Compound & Space group & System & Method & Remark & K$_{0}$ [GPa] & measured \\
\hline
La$_{2}$STeH$_{2}$ & P$\bar{3}$m1 & - & PBEsol & - & 76 & - \\
Na2NiH4 & I4/mmm & - & HSE06 & - & 39 & - \\
PbAl$_{2}$ZrO$_{6}$ & Amm2 & - & PBEsol & - & 153 & - \\
SrCdSSe & R3m & - & PBEsol & - & 60 & - \\
MnCo$_{2}$Pt$_{9}$ & P4/mmm & - & r2SCAN & - & 239 & - \\
LaEuAg2Cu2Ge4 & C222 & - & r2SCAN & - & 87 & - \\
B2 MgO & - & under 12 GPa pressure & AFQMC & - & 205 & MgO (phase not stated) at ambient pressure: bulk modulus = 160 GPa (single crystal, adiabatic, Birch-Murnaghan fit, shock-wave Hugoniot) \\
YAgSe2 & R-3m & - & PBEsol & - & 69 & - \\
Mg$_{4}$Zn$_{3}$O$_{7}$ & R3m & - & rigid-ion Morse (force field) & - & 177 & - \\
Ba$_{3}$Ag$_{2}$Sb$_{4}$ & C2/m & - & PBEsol & - & 40 & - \\
HfVSe$_{2}$Te$_{2}$ & Cm & - & r2SCAN+D3(BJ) & - & 32 & - \\
C6H4F4Br2P2 & P-1 & - & rVV10 & - & 11 & - \\
ScSiTe$_{3}$ & R$\bar{3}$ & - & SevenNet-0+D3(BJ) (machine-learned potential) & - & 31 & - \\
Ti$_{2}$CrPt$_{9}$ & P4/mmm & - & MACE-MPA-0 (machine-learned potential) & - & 244 & - \\
PbSnMgSe$_{3}$ & Imm2 & - & SevenNet-0 (machine-learned potential) & - & 54 & - \\
BeHg$_{2}$ZnTe$_{4}$ & P$\bar{4}$m2 & - & PET-MAD-S 1.6+D3(BJ) (machine-learned potential) & - & 48 & - \\
Na$_{2}$ZrF$_{6}$ & P$\bar{3}$1m & - & PBEsol & - & 44 & - \\
hcp Y & P6$_{3}$/mmc & - & BEEF-vdW & - & 43 & bulk modulus = 41.2 GPa (298 K) \\
ordered Ta$_{0.5}$Nb$_{0.5}$Zn$_{3}$ & P4/mmm & - & SevenNet-l3i5 (machine-learned potential) & - & 134 & - \\
Nb$_{3}$Ru$_{4}$Ag & I4/mmm & - & PBEsol & - & 246 & - \\
In$_{3}$Ga$_{2}$As$_{3}$Sb$_{2}$ & I$\bar{4}$m2 & - & PET-MAD-S 1.6 (machine-learned potential) & - & 52 & - \\
ordered In$_{0.5}$Al$_{0.5}$Se & R$\bar{3}$m & - & r2SCAN & - & 52 & - \\
PdCoIn4 & P4/mmm & - & PET-OMat-S (machine-learned potential) & - & 78 & - \\
Cr2ZnGa & I4/mmm & - & PBEsol & doubtful & 102 & - \\